First-principles data

Q: What does rev-vdW-DF2 give for CHNH adsorbed on C54-TiSi2(111) with Si termination (remark: this method missed its lab check)?
A: The formation energy (gas-phase references: CH4, NH3, H2) is 1.01 eV.

Q: What does r2SCAN give for planar-constrained hexagonal h-AlN with 8.33% of the cations replaced by Zn and 8.33% by Si (epitaxial constraint: wurtzite-phase (0001), biaxial strain 0%, single quasirandom configuration, Al40Zn4Si4N48) (remark: not checked against measurements)?
A: The energy above the wurtzite film is 460.1 meV per formula unit.

Q: What does r²SCAN+rVV10 give for one He atom in amorphous-phase SiO2 (saddle point at a single cell's diffusion bottleneck, in an Si9O9 ring, centered 2.63 Å from the closest atom of the guest-free glass, closest contact d(He–O) = 2.66 Å) (remark: a learned potential made the glass)?
A: The q_Bader(He) is -0.01 e, the max. atomic displ. (host atoms) is 0.04 Å and the strain energy E_strain of the host glass is 0.00 eV.

Q: What does HSE06 ΔSCF on r²SCAN+rVV10 geometries give for a surface O atom (bonded to H and 2 Al, and to Al of the adsorbate; donating 2 H bonds to O; 0.1 Å above the adsorbate-free surface's top heavy atom) beside intact adsorbed AlHMe2 on hydroxylated alpha-phase Al2O3 (0001) with 15.3 × 10¹⁴ bridging OH groups per cm² (surface concentration Γ = 0.73 nm⁻²) (remark: its lab check passed, but had no case like this)?
A: The O 1s XPS binding energy referred to the vacuum level of the surface before adsorption and calibrated to a single measured peak is 536.41 eV and the ΔBE(O 1s) vs. the substrate peak is 2.26 eV.

Task: estimate the optB88-vdW//rev-vdW-DF2 result for the surface reaction CH3OH_ads → CH3O_ads + H_ads on single-crystal Rh(211) (remark: the same calculation in rev-vdW-DF2 missed its lab check).
Answer: intrinsic activation energy of the surface step, from the adsorbed reactant 0.58 eV and energy of the activated complex relative to the reactant in the gas phase -0.28 eV

Q: What does B2GP-PLYP-D3(BJ)//ωB97X-D3(BJ) give for the gas-phase dissociative electron attachment e⁻ + SiH2(OtBu) → SiH(OtBu) + H⁻ (remark: not checked against measurements)?
A: The 0 K thermochemical threshold energy is 1.82 eV.

Q: What does B2GP-PLYP-D3(BJ)//ωB97X-D3(BJ) give for the gas-phase ion-pair formation e⁻ + PPhCl2 → PCl2⁻ + Ph⁺ + e⁻ (remark: not checked against measurements)?
A: The 0 K thermochemical threshold energy is 10.09 eV.

Task: estimate the LDA result for perovskite (SrTiO3)_4 containing 1 Sr-site La and 1 Ti-site Al (lowest arrangement found, (111) film clamped to the lattice of SrRuO3, space group P1, pseudocubic axes a ≤ b ≤ c) (remark: the same calculation in PBEsol on the r2SCAN+rVV10 structure missed its lab check; for one orientation of the dopants).
Answer: ε_∞,aa 5.65, ε_∞ along b 5.78 and ε_∞ along c 5.74

Task: estimate the BEEF-vdW on rev-vdW-DF2 geometries result for an ordered monolayer of the phosphonic acid C4H11O3P (R-PO(OH)2 → RPO3H* + ½ H2, R = butyl) on bare Ag(111) (3.47 molecules per nm², 1 per cell) (remark: this kind of calculation missed its lab check; such changes were mostly too negative).
Answer: coating-induced work function change -0.42 eV

Q: What does harmonic transition-state theory on rev-vdW-DF2 give for the elementary step Mo(NH3)(CO)3* → Mo(NH2)(CO)3* + H* on β-Mo2N(001) (Mo/N termination) (remark: this method missed its lab check on barriers)?
A: The 200 °C forward rate constant, log10(k/s⁻¹) is 0.7, the 300 °C forward rate constant, log10(k/s⁻¹) is 2.9, the 400 °C forward rate constant, log10(k/s⁻¹) is 4.5 and the log10 of the backward rate constant in site⁻¹ s⁻¹ at 300 °C and unit coverages is -1.0.

Task: estimate the B2GP-PLYP-D3(BJ)//ωB97X-D3(BJ) result for the gas-phase ion-pair formation e⁻ + RuOF4 → RuF4⁻ + O⁺ + e⁻ (remark: not checked against measurements).
Answer: 0 K thermochemical threshold energy 13.16 eV

Task: estimate the RPBE ΔSCF on r²SCAN+rVV10 geometries result for an F atom (bonded to Ru of the surface) of adsorbed atomic F on Ru(0001) with a quarter monolayer of atomic oxygen adsorbed at hcp hollows in a (2×2) arrangement (surface concentration Γ = 0.99 nm⁻²) (remark: its lab check passed, but had no case like this).
Answer: F 1s binding energy (referenced to the Fermi level, calibrated to one measured line) 682.09 eV

Task: estimate the RPBE//rev-vdW-DF2 result for splitting of CH2C(O)CHC(CH2)O* into co-products CH2C(O)CHCO* and CH2* on the (111) face of nickel (remark: not checked against measurements).
Answer: ΔE_rxn (species adsorbed separately) 0.43 eV

Task: estimate the PBEsol result for an α-PbO2-type TiO2 supercell (12 formula units) containing 2 Al on the Ti sublattice and 1 oxygen vacancy (lowest-energy config. found, stress σ = 0) (remark: the same calculation in r2SCAN+rVV10 missed its lab check; these methods wrongly put other TiO2 phases below rutile; the α-PbO2-type cell's phonons weren't tested).
Answer: total energy with respect to the rutile phase -3.1 meV per formula unit

Task: estimate the B2GP-PLYP-D3(BJ)//ωB97X-D3(BJ) result for gaseous Zr(OtBu) (name: (tert-butoxo)zirconium) (remark: spin-contaminated).
Answer: electronic energy difference E(quartet) − E(doublet) 0.47 eV

Task: estimate the PBEsol ΔSCF on r²SCAN geometries result for the F_O defect in cubic Sc2O3 (charge +1, atom: O with 4 Sc at 2.02 to 2.18 Å, 4.2 Å from the defect) (remark: such values missed their lab check).
Answer: change in oxygen 1s binding energy from its perfect-crystal value 0.42 eV

Q: What does rev-vdW-DF2//r²SCAN+rVV10 give for the reaction HF(g) → HF(surface, split or whole) on amorphous HfO2 with an initial OH density of 6.7 × 10¹⁴ cm⁻², after adsorbing 0.8 × 10¹⁴ HF cm⁻² (simulation cell with a 1.20 nm² cross-section parallel to the surface) (remark: not checked against measurements; a rebuilt layer, which a real surface needn't reach; one patch of a glass that a learned potential made)?
A: The cumulative average reaction energy up to this coverage, starting from zero is -1.53 eV.

Task: estimate the r²SCAN+rVV10//rev-vdW-DF2 result for the surface reaction O3_ads → O2_ads + O_ads on single-crystal Cu(111) (remark: not checked against measurements).
Answer: ΔE_rxn (species adsorbed separately) -1.96 eV

Q: What does r²SCAN-D4//ωB97X-D3(BJ) give for the gas-phase dissociative electron attachment e⁻ + SnF3Br → SnF2Br + F⁻ (remark: not checked against measurements)?
A: The 0 K thermochemical threshold energy is 1.19 eV.

Q: What does HSE06 give for wurtzite ZnO with Mg on 25% of the cation sites (stress-free, one quasi-random Zn36Mg12O48 cell) (remark: not checked against measurements)?
A: The low-frequency dielectric constant for E ⊥ c, clamped cell is 7.30 and the ε_33^S (static) is 8.29.

Q: What does a collision-limit estimate on CCSD(T)//PBE0-D3(BJ) give for the gas-phase reaction GaEt3(NH3) → GaEt3 + NH3 (remark: not checked against measurements)?
A: The upper-limit estimate of log10(k_∞ / s⁻¹) at T = 200 °C is 9.5, the upper-limit estimate of log10(k_∞ / s⁻¹) at T = 300 °C is 10.8 and the upper-limit estimate of log10(k_∞ / s⁻¹) at T = 400 °C is 11.6.

Task: estimate the LDA result for wz-AlN with In on 8.33% of all cation sites, added plane by plane to adjacent (0001) layers (Al44In4N48 cell relaxed to zero stress, spatially uniform P reversal passing through the layered hexagonal configuration) (remark: not checked against measurements).
Answer: ΔE_sw (switching barrier) 241.7 meV per formula unit, relative energy of the reversed state (initial state = 0, dopants not redistributed) 0.0 meV per formula unit and P_sp (half the switching charge along c) 134.6 μC/cm2

Q: What does ωB97M-V/SMD//B3LYP-D4 give for the aqueous cleavage of the Ge-O bond of GeH2(SiH3)-OH (a cluster model of SiGe) by HF2⁻ (3 further explicit waters, etchant at 1 mol/L, associative path) (remark: this method missed its lab check)?
A: The electronic complexation energy (reactant complex minus separated reactants) is -38.3 kJ/mol, the E_el(INT1, adduct) − E_el(separated reactants) is -19.9 kJ/mol, the electronic energy ΔE of the second TS (transfer of 2 H) measured from the separated reactants is -2.4 kJ/mol, the ΔE_elec of INT2 (adduct) vs. separated reactants is -43.5 kJ/mol and the electronic energy of the post-reaction complex with respect to the separated reactants is -55.2 kJ/mol.

Task: estimate the r2SCAN result for an O atom (bonded to 1 In and 2 Ga; 3.77 Å from the defect) at an O vacancy (charge +2; the missing O was bonded to 2 In and 2 Ga; nearest metals Ga at 2.0 Å, In at 2.4 Å, In at 3.0 Å, Ga at 3.1 Å and In at 3.3 Å) in amorphous In-Ga oxide (In:Ga = 1:5) (remark: not checked against measurements; a learned potential made the glass; includes a lasting rearrangement of the glass; without the cell's charged background, about 0.2 eV higher per unit of positive charge; with the core hole its sign may differ).
Answer: O 1s XPS binding energy shift (initial-state approximation) referenced to the mean of all O sites in the defect-free film 0.15 eV and initial-state ΔBE(O 1s) vs. the same atom without the defect 0.14 eV